{"formula": "YSn", "sg": "Cmcm, orthorhombic", "xc": "r²SCAN", "heat of formation [eV per atom]": -0.85}
{"formula": "SrLaYSe4", "sg": "I212121, orthorhombic", "xc": "HSE", "computed E_g [eV]": 2.50}
{"formula": "Be2GeO4", "sg": "Pnma", "xc": "HSE", "computed min. direct gap [eV]": 6.14}
{"formula": "Ti6Sn7O26", "sg": "P21/c, monoclinic", "xc": "r²SCAN", "net magnetic moment μ [μB/atom]": 0.00}
{"formula": "ordered Ba0.75Sr0.25Si", "sg": "Pmm2, orthorhombic", "xc": "r²SCAN", "heat of formation [eV per atom]": -0.53}
{"formula": "ordered BeTe0.75Se0.25", "sg": "P-43m, cubic", "xc": "r²SCAN", "bulk modulus B_0 [GPa]": 63}
{"formula": "CdSiP2", "sg": "I-42d", "xc": "an optimally tuned hybrid (PBE-based, with a spin-orbit correction)", "computed E_g,dir − E_g,fund (OT hybrid functional) [eV]": 0.00}
{"formula": "CrB2", "sg": "P63/mmc, hexagonal", "case": "(11-21) surface plane, ISPIN = 1", "xc": "r²SCAN", "work function [eV]": 4.16, "observed": "CrB2 (P6/mmm): work function = 3.1 eV (thermionic emission)"}
{"formula": "YScO2S", "sg": "P3m1, trigonal", "case": "temperature: 300, grain: 20", "xc": "Boltzmann equation in PET-MAD, on a structure that the potential relaxed and DFT didn't", "direction-averaged κ_L for 20 nm grains at 300 K from the phonon BTE with an MLIP [W/(m K)]": 4.04}
{"formula": "Ti2ReSi", "sg": "Ama2", "xc": "GGA-PBEsol", "modulus of elasticity in shear [GPa]": 98, "elastic modulus [GPa]": 255}
{"formula": "Na2PbNiO4", "sg": "C2/c, monoclinic", "xc": "r²SCAN", "net magnetic moment μ [μB/atom]": 0.00}
{"formula": "K2NaAlH6", "sg": "Fm-3m, cubic", "case": "(111) surface plane", "xc": "r2SCAN+rVV10", "specific surface energy [J m-2]": 0.57}
{"formula": "Sr2LaO3", "sg": "P-3m1, trigonal", "xc": "r2SCAN+rVV10", "minimum ħω_p over polarizations [eV]": 1.06, "principal plasma energy ratio ħω_p,mid/ħω_p,max": 1, "solar-weighted absorptance of a planar surface [%]": 57, "luminous transmittance in daylight (10 nm film) [%]": 89, "plasmonic quality factor −ε_1/ε_2 at 633 nm": 0.84, "reflectance at 633 nm [%]": 45}
{"formula": "Cs2In2O3", "sg": "R32, rhombohedral", "xc": "r²SCAN", "electronic dielectric permittivity ε_el (r2SCAN meta-GGA)": 4.62}
{"formula": "CuPd3O4", "sg": "Pnnm", "xc": "r2SCAN+U", "density [g/cm³]": 7.69}
{"formula": "Li3Ag2F4", "sg": "P-3m1", "xc": "r2SCAN, Reuss's bound at 300 K", "bulk modulus in the Reuss approximation at T = 300 K from the r2SCAN meta-GGA [GPa]": 72.2}